DFT results

monoclinic Cu1 Ga3 In1 [#11] by LDA -> mean density of states in a window of roughly ±0.2 eV centred on E_F 0.333 states/eV per atom
tetragonal Au2 Y3 Zn1 (110) surface [#123], thickness t = 12.6 Å by HSEsol -> mean density of states in a window of roughly ±0.2 eV centred on E_F 0.593 states/eV per atom
tetragonal Ag1 In4 [#87] by OFR2 -> mean density of states in a window of roughly ±0.2 eV centred on E_F 0.450 states/eV per atom
rhombohedral Ba2 Cu1 Pt1 [#160] by r²SCAN -> mean density of states in a window of roughly ±0.2 eV centred on E_F 0.833 states/eV per atom